DFT results

Within ωB97M-V//r²SCAN+rVV10, the reaction N-[C6H12BO2]* + HfCl4 → N-HfCl3* + [C6H12BO2]Cl at a full inhibitor layer of pinacolborane (bound by HBpin + H* → BC6H12O2* + H2; 1.7 per nm²) on amorphous Si3N4 with 4.3 NH2 and 4.3 NH per nm² (1.16 nm² cell) (remark: not checked against measurements; its edge-sharing tetrahedra may be unusually reactive; one patch of a glass that a learned potential made; the slab has a lower form) is found to have a reaction energy before product desorption, relative to the separated reactants of -1.35 eV and a reaction energy from the separated reactants to the separated products of -0.26 eV.
Within rev-vdW-DF2//r²SCAN+rVV10, the reaction MoCl5 → MoCl4* + Cl* at a full inhibitor layer of octylphosphonic acid (bound by OctPO3H2 → PC8H18O3* + ½ H2; 5.9 per nm²), less one molecule per cell, on clean molybdenum (110) surface (in-plane cell area 1.54 nm²) (remark: not checked against measurements; a product has no bond to the surface, and might desorb; the reference layer relaxed to a lower form) is found to have a reaction energy before product desorption, relative to the separated reactants of -1.30 eV.